DFT results

Cs6OTe2 (P-3m1) was studied in r2SCAN+D3(BJ), where its formation energy from the elements equals -1.3 eV atom⁻¹.
Al2 Sc3 Zn1 (P4/mmm) (+1.5% biaxial strain in the (110) plane) was studied in DFT (PBEsol), where its density of electronic states g(E) within roughly 0.2 eV on either side of the Fermi level equals 0.574 states/eV per atom, its E_strained − E_unstrained equals 4.788 meV/atom and its average in-plane stress (tensile positive) equals 2.701 GPa.